ZrPt6Zn5 (Cmmm), (010) surface, 12.0 Å film by PBEsol -> WF 4.87 eV